acetylacetone (enol) adsorbed on Si(111), with one F on each top Si atom, coverage 0.87 per nm², intact | rev-vdW-DF2//r2SCAN+rVV10 (remark: not checked against measurements; an idealized termination) | adsorbate binding energy E$_b$ (more negative = stronger binding): -0.29 eV
amorphous In$_2$O$_3$, O atom (bonded to 4 In; 2.65 Å from the defect) at an O vacancy with one H 2.8 Å away (charge -1; as H on metal; the missing O was bonded to 4 In; the metals nearest to the vacant site are In at 1.8 Å, In at 2.1 Å, In at 2.1 Å, In at 2.6 Å and In at 3.7 Å) | HSE06 on r2SCAN geometries (remark: such values missed their lab check; a learned potential made the glass; it may ionize in a larger cell; metals trap two of the electrons, and in HSE06 such forms are almost never as stable as charge +1; the sign means little, as η is near 1) | ¹⁷O quadrupolar coupling constant C_Q: -2.68 MHz
3-atom Pd cluster on α-cristobalite SiO$_2$(101) at 4.9 F nm⁻², lowest form found, unreacted with the surface | r2SCAN+rVV10 (remark: this method missed its lab check) | binding energy per atom relative to free atoms (positive = bound): 1.71 eV
amorphous Ga-Zn-O with Ga:Zn = 1:2, O atom (bonded to 1 Ga and 2 Zn; 3.17 Å from the defect) at an O vacancy holding two H (charge +2; as one H on metal and a hydroxyl; the missing O was bonded to 1 Ga and 3 Zn; nearest metals Ga at 1.7 Å, Zn at 2.3 Å, Zn at 2.8 Å, Zn at 3.0 Å and Zn at 3.4 Å) | HSE06 on r2SCAN geometries (remark: such values missed their lab check; a learned potential made the glass) | ¹⁷O quadrupolar coupling constant C_Q: 4.56 MHz
EtOH adsorbed on Ge(111), with one Cl on each top Ge atom, coverage 0.80 per nm², intact | r2SCAN+rVV10 | surface preparation energy (distortion to the adsorption geometry): 0.00 eV | energy cost of distorting the adsorbate from its free geometry to its adsorbed geometry: 0.00 eV | E$_{int}$ between the deformed adsorbate and surface: -0.24 eV | E$_{ads}$,nl (nonlocal dispersion part of the adsorption energy): -0.14 eV
Ti$_2$N (dititanium nitride) (P4$_2$/mnm, tetragonal), K in solid solution, rich limits set by the pure elements or spontaneous vacancies, ignoring other compounds | RPBE on r2SCAN geometries (remark: the same calculation in r2SCAN missed its lab check; this route is in doubt) | equilibrium activation energy Q for diffusion via Ti vacancies in the Ti-rich limit, measured from its lowest-energy site: 5.01 eV | equilibrium activation energy Q for diffusion via Ti vacancies in the N-rich limit, measured from its lowest-energy site: 3.23 eV
unsupported (111) nanosheet comprising 6 cationic layers of orthorhombic Pca21-Hf$_{0.5}$Zr$_{0.5}$O$_2$, polar axis c, Hf and Zr in alternate planes, with 1 × (OH⁻ added on the positive face and H⁺ added on the negative face), doped with 1 Ti for Hf per 45 Å² cell, dopants in the outermost cation layer at the polarization's positive face | one-shot HSE06 on r2SCAN+rVV10 orbitals and geometries (remark: not checked against measurements) | dissolution energy of rutile TiO$_2$ with displaced host cations forming monoclinic HfO$_2$: 0.040 eV per Ti
outward hopping of atomic Cl at the Rh(110) facet, 1.6 Cl atoms/nm², from its most stable site 2.15 to 4.3 Å deep to that on the surface | rev-vdW-DF2 + harmonic transition-state theory (remark: not checked against measurements; metastable, as a structure with a displaced host atom lies over 1 eV lower; a lower route may have been missed) | decimal logarithm of the rate constant k in reciprocal seconds at 200 °C: 10.5 | decimal logarithm of the rate constant k in reciprocal seconds at 300 °C: 10.9 | decimal logarithm of the rate constant k in reciprocal seconds at 400 °C: 11.2